Calculated properties

(100)-oriented orthorhombic Hf0.5Zr0.5O2 on amorphous SiO2, Zr atom (bonded to 7 O at 1.99 to 2.71 Å; 6.9 Å from the defect's centre; 1.3 Å into the orthorhombic Hf0.5Zr0.5O2 from the interface) at interstitial H (charge +1; 1.0 Å into the amorphous SiO2 from the interface) in a stack by PBEsol ΔSCF on HSE06 geometries (remark: atoms' shifts narrowly missed their lab check; one small model of the interface; the alloy is an ordered stand-in) → Zr 3d core-level binding energy shift, referenced to the mean line inside orthorhombic Hf0.5Zr0.5O2 without the defect 0.28 eV, initial-state ΔE_B of Zr 3d relative to the mean line in orthorhombic Hf0.5Zr0.5O2 without the defect 0.13 eV, Zr 3d ΔBE, final-state part (ref. mean line inside defect-free o-Hf0.5Zr0.5O2) 0.15 eV